Calculations on Sr4Au2N (I4/mmm) with r²SCAN+SOC yield a ΔEf of -0.69 eV atom⁻¹.